DFT-r2SCAN predicts that rhombohedral NbTiBaRbO6 (R3m, #160) has a total (electronic + ionic) dielectric constant of 31.2. DFT-r2SCAN gives monoclinic TaInBa2S6 (P2_1/c, #14) a total (electronic + ionic) dielectric constant of 160.6.